Calculated properties

HSE06 predicts that ScPdGa intermetallic [P-6m2] has a density of states within about 0.2 eV of the Fermi level of 0.379 states/eV per atom and a mean Fermi velocity of 6.318 10⁵ m/s. PBEsol gives distrontium iridium tetroxide (Sr2IrO4) [I4/mmm] (under an applied pressure of 15 GPa) a density of states within about 0.2 eV of the Fermi level of 0.456 states/eV per atom. HSE06 gives UPdGa intermetallic [P-62m] a density of states within about 0.2 eV of the Fermi level of 0.385 states/eV per atom, a spin polarisation near the Fermi level of -4.18 % and a largest spin moment on one atom of 2.078 μB. HSE06 gives Mg2CoZn3 [R-3m] (+3.6% shear strain between [11-20] and [1-100]) a density of states within about 0.2 eV of the Fermi level of 0.429 states/eV per atom, an energy relative to the unstrained cell of 2.653 meV/atom and a shear stress of 1.644 GPa.